Computed values

compound, system, functional, remark, quadrupole coupling eQVzz/h of ⁷⁵As [MHz], net spin on the atom (in its Voronoi cell) [electrons]
AsGa, "(v_As–v_Ga) defect complex, charge +1, spin 1/2, about Cs symmetry, nucleus: As with 3 Ga at 2.41 to 2.44 Å, 3.63 Å from the atom with the most spin, mean of 2 alike", r²SCAN on HSE06 geometries, sensitive to the k-mesh, -50.1, 0.055